First-principles data

We ran ωB97M-V//ωB97X-D3(BJ) on gaseous WCl5(C2H4) (name: pentachloro(ethylene)tungsten) and found that its W 5d contribution to the hole orbital after ionisation without geometry relaxation is 61 %, its Cl 3p contribution to the hole orbital after ionisation without geometry relaxation is 35 % and its RMS radius of the vertically ionized orbital is 1.8 Å.
We ran ωB97M-V//ωB97X-D3(BJ) on gaseous W(CO)2(NO) (name: dicarbonyl(nitrosyl)tungsten) and found that its W 5d contribution to the hole orbital after ionisation without geometry relaxation is 35 %, its O 2p contribution to the hole orbital after ionisation without geometry relaxation is 19 %, its C 2p contribution to the hole orbital after ionisation without geometry relaxation is 15 %, its N 2p contribution to the hole orbital after ionisation without geometry relaxation is 14 %, its residual weight of the vertically ionized orbital after projecting out the occupied free-atom shells is 8 % and its RMS radius of the vertically ionized orbital is 2.1 Å.
When gaseous WFCl2 (name: dichlorofluorotungsten) is calculated with ωB97M-V//ωB97X-D3(BJ), the W 5d contribution to the hole orbital after ionisation without geometry relaxation is 79 %, the F 2p contribution to the hole orbital after ionisation without geometry relaxation is 10 %, the Cl 3p contribution to the hole orbital after ionisation without geometry relaxation is 8 % and the RMS radius of the vertically ionized orbital is 1.4 Å.
We ran ωB97M-V//ωB97X-D3(BJ) on gaseous W(CO)4(CNMe) (name: tetracarbonyl(methyl isocyanide)tungsten) and found that its W 5d contribution to the hole orbital after ionisation without geometry relaxation is 64 %, its O 2p contribution to the hole orbital after ionisation without geometry relaxation is 18 %, its C 2p contribution to the hole orbital after ionisation without geometry relaxation is 12 %, its N 2p contribution to the hole orbital after ionisation without geometry relaxation is 4 % and its RMS radius of the vertically ionized orbital is 1.9 Å.